Simulation summary

| Formula | Space group | Functional | Result |
|---|---|---|---|
| Pt2InGe | Pmmn | DFT (r2SCAN) | E_form -0.58 eV atom⁻¹ |
| MgIn₄Ga | C2/m, no. 12 | DFT (r2SCAN) | interband contribution to ε_2 at 0.5 eV 164; interband contribution to ε_2 at 0.75 eV 123; interband contribution to ε_2 at 1 eV 84; interband contribution to ε_2 at 1.25 eV 54; interband contribution to ε_2 at 1.5 eV 36; interband contribution to ε_2 at 2 eV 15 |
| C₉H₉Br₃N₂O₃ | P1̄, no. 2 | r2SCAN+rVV10 | elastic tensor component C44 9.0 GPa; elastic tensor component C55 9.3 GPa; elastic tensor component C66 13.6 GPa; elastic tensor component C14 2.3 GPa; elastic tensor component C15 -10.2 GPa; elastic tensor component C16 7.1 GPa |
| Sr₂CoZnN | P4/mmm, no. 123 | DFT (r2SCAN) | Co 3d orbital occupancy per atom 7.7; DOS-weighted average of E − E_F over occupied Co 3d states -2.33 eV; Zn 3d orbital occupancy per atom 10; DOS-weighted average of E − E_F over occupied Zn 3d states -7.49 eV; N 2p orbital occupancy per atom 4.5; DOS-weighted average of E − E_F over occupied N 2p states -4.08 eV |
| Zn₂GaSn | I4̄2d, no. 122 | DFT (r2SCAN) | wavelength at the reflectance minimum 700 nm; reflectivity at the dip 65 % |
| Li₂Rh₂US₆ | C2/m, no. 12 | hybrid DFT (HSE06) | calculated band-gap energy 1.79 eV |
| Fr₂LiTaTe₄ | Fddd, no. 70 | r2SCAN+rVV10 | Ta 5d orbital occupancy per atom 3.8; normalized first moment of the occupied Ta 5d projected density of states about the VBM -2.03 eV; Te 5s orbital occupancy per atom 1.8; normalized first moment of the occupied Te 5s projected density of states about the VBM -10.18 eV; Te 5p orbital occupancy per atom 4.7; normalized first moment of the occupied Te 5p projected density of states about the VBM -1.59 eV |
| CsPuO₄ | P2₁/c, no. 14 | r2SCAN shifted to the HSE06 gap | long-wavelength refractive index 2.04; high-frequency dielectric constant 4.17; refractive index at 589 nm 2.13; double refraction at long wavelengths 0.065; refractive-index anisotropy at 589 nm 0.092; Abbe number V_d 14 |